Cu12Al3Sn [P-6m2]
functional: DFT-LDA
remark: doubtful: it includes the strain energy of another functional's geometry
energy of mixing from Cu3Sn and Cu3Al in the P63/mmc structure: 16.52 meV/atom